Calculated properties

| Compound | Space group | Method | Formation energy [eV/atom] |
|---|---|---|---|
| ScAg2 | I4/mmm | DFT-LDA | -0.37 |
| tetragonal EuVO4 | No. 141 | HSEsol | -2.93 |